Simulation summary

crystal	space group	case	method	remark	result
Zn/W(110) adlayer system with atomic Zn	-	surface cell area 1.14 nm²	optB88-vdW//rev-vdW-DF2	not checked against measurements; at best metastable in rev-vdW-DF2; lies above a mixture of thinner and denser layers in rev-vdW-DF2	mean energy of adsorption per adsorbed species at 14.9 nm⁻² (more negative = stronger binding, zero = unbound) -1.59 eV
a free-standing (111) film of 5 cation layers cut from polar orthorhombic (Pca21) Hf0.5Zr0.5O2	-	polar axis c, Hf and Zr in alternate planes, in-plane lattice relaxed, with areas as cut, bare	r2SCAN+rVV10	not checked against measurements; the k-mesh can miss a band edge	depth of the bulk conduction band minimum below the vacuum level of the positive polar face 1.68 eV; depth of the bulk conduction band minimum below the vacuum level of the negative polar face 3.78 eV
PbCa₃	Pm3̄m, cubic	cell and coordinates from the r²SCAN meta-GGA	LAK + Boltzmann transport with a constant mean free path	not checked against measurements; its Fermi surface is small, so slight doping could change this greatly; it has a gap, or nearly one, in some functional, so may be no metal; the lattice has imaginary phonons at 295 K in one or more functionals	orbital MR (B ⊥ I, Bλ = 100 T nm, three-axis average) 8.3 %; orbital MR (B ⊥ I, Bλ = 1000 T nm, three-axis average) 240 %; orbital LMR at B × MFP = 100 T nm (mean of three axes) 3.7 %; orbital LMR at B × MFP = 1000 T nm (mean of three axes) 14 %
t-HfO₂	-	nitrogen substitutional on oxygen (N_O)	DD-RSH-CAM	-	r_min(N–O), charge state q = +5 1.21 Å; displacement of N from the lattice site in charge state +5 1.28 Å; r_min(N–O), charge state q = +4 1.31 Å; displacement of N from the lattice site in charge state +4 0.32 Å; r_min(N–O), charge state q = +3 1.38 Å; displacement of N from the lattice site in charge state +3 1.52 Å
gas-phase reaction GeCl(OH)3 → GeCl(OH)2 + OH	-	-	ωB97M(2)//PBE0-D3(BJ)	not checked against measurements	BDE_298 432.1 kJ/mol
Σ17 (410)[001] symmetric tilt grain boundary in rock-salt HfN	-	-	DFT (r2SCAN)	-	shortest hafnium-hafnium distance 2.95 Å; minimum Hf-N internuclear distance 2.13 Å; shortest nitrogen-nitrogen distance 2.87 Å
polar orthorhombic (Pca21) ZrO2 with Ba on 3.12% of the cation sites and compensating vacancies on 1.56% of the O sites	-	(111) film at -3% biaxial strain, one quasi-random Zr31BaO63 cell, uniform polarization reversal with oxygen crossing the cation planes, through Pbcm	DFT (LDA)	the same calculation in r2SCAN+rVV10 missed its lab check; real films switch at far lower fields	intrinsic Ec from the steepest slope of the path (forward) 13.5 MV/cm; homogeneous-switching coercive field from the path's steepest slope, backward 16.6 MV/cm
amorphous multicomponent oxide with In, Ga and Zn cations in a mole ratio of 2:1:2	-	O atom (bonded to 3 In and 1 Zn; 2.73 Å from the defect) at an O vacancy holding one H (charge +1; as H on metal; the missing O was bonded to 1 In, 1 Ga and 1 Zn; nearest metals Ga at 1.8 Å, Zn at 1.9 Å, In at 2.2 Å, In at 3.5 Å and Ga at 3.5 Å)	LAK on r2SCAN geometries	such values missed their lab check; a learned potential made the glass; the sign means little, as η is near 1	C_Q (e²qQ/h) of ¹⁷O -1.95 MHz
amorphous multicomponent oxide with In, Ga and Zn cations in a mole ratio of 1:3:2	-	O atom (bonded to 2 In and 1 Ga at 1.85 to 2.22 Å), undefected host, quenched structure no. 1	LAK on r2SCAN geometries	such values missed their lab check; a learned potential made the glass	C_Q (e²qQ/h) of ¹⁷O 4.75 MHz
monoclinic HfO2(010) between W(110) electrodes	-	model's 2 Hf atoms bonded to four O and three W in the monoclinic HfO2(010) in a stack	PBEsol on r2SCAN geometries	atoms' shifts narrowly missed their lab check; one small model of the interface; the shift's zero is unsure by a few tenths of an eV; the frozen core made Hf's shifts 21% too large in test molecules	initial-state ⟨ΔBE⟩ of Hf 4f vs. the monoclinic HfO₂(010) average at 3–5.5 Å from the metal 0.17 eV; minimum initial-state (IS) core-level shift ΔEIS of Hf 4f, with the mean binding energy 3 to 5.5 Å away from the metal in monoclinic HfO₂(010) taken as zero 0.08 eV; highest Hf 4f binding-energy shift in the initial-state approximation, referenced to the average 3–5.5 Å from the metal in monoclinic HfO₂(010) 0.26 eV
amorphous multicomponent oxide with In, Ga and Zn cations in a mole ratio of 5:1:3	-	Zn atom (bonded to 3 O; 3.06 Å from the defect) at an O vacancy holding two H (charge 0; as two H on metals; the missing O was bonded to 2 In and 1 Zn; nearest metals In at 2.1 Å, In at 2.1 Å, Zn at 2.2 Å, In at 3.2 Å and Zn at 3.2 Å)	DFT (r2SCAN)	such values missed their lab check; a learned potential made the glass	⁶⁷Zn quadrupolar coupling constant C_Q 57.2 MHz; EFG asymmetry parameter η 0.22
Ga₂O₃	C2/m, monoclinic	β-Ga₂O₃ prototype, setting b < c < a, β = 104°, tensile axis ∥ [010], other σij = 0	DFT (r2SCAN)	past the first instability in r2SCAN	lateral strain ε_lat parallel to [100] at 10% axial extension -5.2 %; lateral strain ε_lat parallel to [100] at 12.5% axial extension -6.4 %; lateral strain ε_lat parallel to [100] at 15% axial extension -7.6 %; lateral strain ε_lat parallel to [100] at 17.5% axial extension -9.0 %; lateral strain ε_lat parallel to [100] at 18.8% axial extension -9.7 %; lateral strain ε_lat parallel to [100] at 20% axial extension -10.6 %
amorphous In-Ga oxide (In:Ga = 1:1)	-	O atom (bonded to 1 In and 2 Ga; 3.13 Å from the defect) at an O vacancy holding one H (charge +1; as H on metal; the missing O was bonded to 2 In and 1 Ga; nearest metals Ga at 1.7 Å, In at 2.1 Å, In at 2.8 Å, Ga at 3.1 Å and Ga at 3.2 Å)	DFT (r2SCAN)	such values missed their lab check; a learned potential made the glass	C_Q (e²qQ/h) of ¹⁷O 4.41 MHz; EFG asymmetry parameter η 0.31
Si₂N₂O/Si(001)	-	Si dangling bond (backed by three Si, a centre of the Pb family) near the interface, at a depth of 0.9 Å in the Si from interface 1	hybrid DFT (HSE06)	one site in one model	net magnetic moment (spin only) in charge state 0 1 μB; Si–Si bond length, the shortest bond of the Si atom, in charge state 0 2.343 Å; partial charge of the silicon atom from intrinsic atomic orbitals, charge state 0 -0.06 e; largest atomic Hirshfeld spin population, on Si, charge state 0 0.55 μB
amorphous multicomponent oxide with In, Ga and Zn cations in a mole ratio of 10:1:1	-	O atom (bonded to 4 In at 2.14 to 2.23 Å), undefected host, quenched structure no. 4	LAK on r2SCAN geometries	such values missed their lab check; a learned potential made the glass	C_Q (e²qQ/h) of ¹⁷O 1.21 MHz
aqueous cleavage of the Si-O bond of SiF3-OSi(CH3)3 (a cluster model of a silylated oxide or low-k film) by F⁻	-	associative attack at 1 molar etchant, with 3 more water molecules included explicitly	LC-ωPBE-D3(BJ)/SMD//B3LYP-D4	this method missed its lab check	free-energy difference at 25 °C (first intermediate, an adduct, minus separated reactants) -8.7 kJ/mol; Gibbs free energy of TS2 (Si–O bond formation) relative to the separated reactants at 25 °C 10.2 kJ/mol; ΔG(separated reactants → adduct Int2) at 25 °C 2.8 kJ/mol; relative free energy of TS3 (3 H transfers, 25 °C, isolated reactants = 0) 35.1 kJ/mol; Gibbs free energy of the third intermediate (adduct) relative to the separated reactants at 25 °C 10.3 kJ/mol; G(TS4) − G(separated reactants) for Si-O cleavage at 25 °C 20.0 kJ/mol
GaN:Zn,Zr (25 and 25 cat%, respectively), layered hexagonal structure with the layers fixed flat	-	fully relaxed Ga₂₄Zn₁₂Zr₁₂N₄₈ supercell, one special quasi-random structure	r2SCAN+rVV10	-	mean Bader charge on Ga atoms 1.67 e; mean Bader charge on Zn atoms 1.12 e; mean Bader charge on Zr atoms 2.31 e; mean Bader charge on N atoms -1.70 e
CH₃CH(CH₃)OH* → CH₃C(CH₃)OH* + H* on Rh(111) already carrying 9.9 × 10¹⁴ CO/cm²	-	surface cell area 1.01 nm²	harmonic transition-state theory on r2SCAN+rVV10//rev-vdW-DF2	the same calculation in rev-vdW-DF2 missed its lab check on clean surfaces' barriers; the barrier may be too low, as DFT didn't follow the whole path; the slab's lower magnetic state isn't used; may be too fast, as any rise to the separated fragments isn't counted	200 °C forward rate constant, log10(k/s⁻¹) 6.5; 300 °C forward rate constant, log10(k/s⁻¹) 7.7; 400 °C forward rate constant, log10(k/s⁻¹) 8.5
free pair of neutral sodium and tungsten atoms	-	lowest electronic state found, relative to the separated-atom limit	scalar-relativistic CCSD(T)	not checked against measurements	interaction potential at an internuclear distance of 0.7 Å 367.1 eV; interaction potential at an internuclear distance of 0.8 Å 223.3 eV
clean Si(100)-p(2×2) surface with asymmetric dimers	-	C atom (bonded to 3 H and C; one of 3 alike) of intact adsorbed tBuNH2, areal coverage of 0.85 per square nanometer	HSE06 ΔSCF on r2SCAN+rVV10 geometries	not checked against measurements	core-level C 1s binding-energy shift (relative to C bonded to 3 H and C in gaseous tBuNH2) -0.11 eV
α-quartz SiO₂	-	bromine substitutional on oxygen (Br_O)	DFT (r2SCAN)	-	r_min(Br–Si), charge state q = +1 2.26 Å; displacement of Br from the lattice site in charge state +1 0.65 Å; r_min(Br–Si), charge state q = 0 2.15 Å; displacement of Br from the lattice site in charge state 0 0.61 Å; r_min(Br–Si), charge state q = -1 2.12 Å; displacement of Br from the lattice site in charge state -1 0.57 Å
free pair of neutral krypton and lanthanum atoms	-	lowest electronic state identified	scalar-relativistic r2SCAN	-	HOMO eigenvalue at an interatomic distance of 0.8 Å -2.69 eV; HOMO eigenvalue at an interatomic distance of 0.9 Å -2.57 eV; HOMO eigenvalue at an interatomic distance of 1 Å -2.52 eV; HOMO eigenvalue at an interatomic distance of 1.1 Å -2.60 eV; HOMO eigenvalue at an interatomic distance of 1.2 Å -2.69 eV; HOMO eigenvalue at an interatomic distance of 1.3 Å -2.43 eV
[FeF₂(OH)(H₂O)₃] in aqueous solution	-	distorted octahedral, sextet	ωB97M-V/SMD//B3LYP-D4 with no outer waters	-	E_HOMO -10.513 eV; LUMO level (possibly a diffuse orbital) -0.364 eV; solvation energy from a continuum solvent model -229.4 kJ/mol; molecular electric dipole moment 16.85 D
gaseous Co(tBu-dad)⁺	-	cation of: (1,4-di-tert-butyl-1,4-diazabutadiene)cobalt	ωB97M-V//ωB97X-D3(BJ)	-	ground state multiplicity M 3
amorphous In-Zn mixed oxide with a molar In-to-Zn ratio of 1:5	-	Zn atom (neighbours O at 1.86, 1.91, 1.98 and 2.09 Å; H at 1.81 Å; nearest metal In at 2.90 Å; 1.81 Å from the defect) at interstitial H (charge 0; as H on metal; nearest metals Zn at 1.8 Å, In at 2.0 Å, Zn at 2.8 Å, Zn at 2.9 Å and Zn at 3.0 Å)	HSE06 on r2SCAN geometries	a learned potential made the glass; the structure isn't a minimum in HSE06; the isotropic part lacks core polarization; this form is never the stable one in HSE06	⁶⁷Zn isotropic hyperfine parameter A_iso -54.1 MHz; principal value of A(⁶⁷Zn) with the smallest magnitude -40.7 MHz; intermediate-magnitude principal value of the ⁶⁷Zn hyperfine tensor -54.9 MHz; principal value of A(⁶⁷Zn) with the largest magnitude -66.6 MHz
amorphous Ta₂O₅ film surface with an areal OH density of 4.7/nm²	-	inhibitor layer of butylphosphonic acid (bound by BuPO3H2 + OH* → PC4H10O3* + H2O), 1.27 nm² supercell	HSE06-D3(BJ)//r2SCAN+rVV10	r2SCAN+rVV10 missed its lab check on layers' densities and losses; one patch of a glass that a learned potential made; sensitive to the site; the slab has a lower form	maximum coverage before sites run out or added molecules gain over 1.2 eV less than the first 4.7 molecules per nm²
Mo	Im-3m	V on Mo's site	DFT (r2SCAN)	-	relaxation volume in a 216-site supercell -2.5 Å³; distance from the point-defect atom to the closest molybdenum atom 2.71 Å; Bader charge on the V point-defect atom 0.75 e
a shorted capacitor of polar (Pca21) Hf0.5Zr0.5O2 (111) between Ag(111) electrodes	-	6 cation planes thick, ordered alloy, fcc Ag strained to fit the film, abrupt single-domain model, polarization counted from cubic fluorite	r2SCAN+rVV10	not checked against measurements	minimum principal strain of the electrode matched to the film (tensile positive) -6.6 %; principal strain ε_max of the electrode constrained to the film lattice (negative if compressive) -4.1 %
INT2 for Si–Ge cleavage by HF in the SiGe cluster model Si(GeH₃)F₂-GeH₃ in aqueous solution	-	3 further explicit waters, etchant at 1 mol/L, associative path; at this point: with the bond broken and a new group on the center	ωB97M-V/SMD//B3LYP-D4	-	intrinsic atomic orbital (IAO) charge on the Si center 1.69 e; IAO charge on the leaving Ge -0.36 e
3C-SiC	F4̄3m, cubic	oxygen–vacancy defect pair (O_C–V_Si), 3C polytype, charge +1, spin 3/2, about C3v symmetry, nucleus: Si with 4 C at 1.88 to 1.89 Å, 4.6 Å from the atom with the most spin, mean of 3 alike	PBEsol on HSE06 geometries	a state with opposed spins is lower; not HSE06's ground state; the isotropic part lacks core polarization	²⁹Si isotropic hyperfine coupling constant -1.92 MHz; anisotropic HF interaction constant b for ²⁹Si (defined by A∥ = a + 2b) -0.54 MHz
amorphous multicomponent oxide with In, Ga and Zn cations in a mole ratio of 2:1:1	-	O atom (neighbours Ga at 1.85 Å (which has 5 O), In at 2.08 Å (6 O), In at 2.13 Å (6 O)), undefected host, quenched structure no. 2	r2SCAN ΔSCF	not checked against measurements; a learned potential made the glass	oxygen 1s core-level binding energy minus its mean value in the film without defects -0.74 eV
the reaction HF* → F* + H* on Ni/Si-terminated NiSi(111)	-	-	RPBE//rev-vdW-DF2	not checked against measurements	reaction energy at infinite separation of the adsorbed species -2.01 eV